[DFT (PBEsol)] O diffusion along the coincidence interface between W (110) and the N-terminated (111) face of TiN, 14:13 surface unit cells, twist angle 0.8°, in-plane strain in TiN of 0.8% and -2.2% (remark: the same calculation in r2SCAN missed its lab check; an idealized interface): barrier to interstitial diffusion of O along [-111] = 1.87 eV, barrier to interstitial diffusion of O along [1-12] = 1.87 eV